DFT results

According to r²SCAN+rVV10, CsRb2I2Br (space group I4/mmm, no. 139) has an atomic volume of 48 Å3/atom.
According to r2SCAN, BaSrZnGa (space group F-43m, no. 216) has an atomic volume of 32 Å3/atom.